DFT results

PBEsol run on Mg6Ga3Si2Ge (#5) finished: density of electronic states g(E) within roughly 0.4 eV on either side of the Fermi level = 0.233 states/eV per atom, Hill-averaged shear modulus GH = 27.74 GPa, VRH Young's modulus = 71.96 GPa, highest Γ-point phonon frequency of the simulation cell = 329.2 cm-1, ΔE_mix vs. Amm2 Mg2GaSi and Amm2 Mg2GaGe = 0.231 meV per atom, VRH Poisson's ratio = 0.297
PBEsol run on Eu2Mg4AgAu (Amm2) finished: density of electronic states g(E) within roughly 0.4 eV on either side of the Fermi level = 1.881 states/eV per atom, spin polarisation in the vicinity of the Fermi level = 72.47 %, Hill-averaged shear modulus GH = 23.08 GPa, VRH Young's modulus = 58.97 GPa, highest Γ-point phonon frequency of the simulation cell = 233.2 cm-1, maximum spin magnetic moment on a single atom = 6.813 Bohr magnetons
BEEF-vdW run on Ta3Li2 (I4/mmm) finished: density of electronic states g(E) within roughly 0.4 eV on either side of the Fermi level = 0.756 states/eV per atom
WC run on ScIr3B2 (#191) finished: density of electronic states g(E) within roughly 0.4 eV on either side of the Fermi level = 0.441 states/eV per atom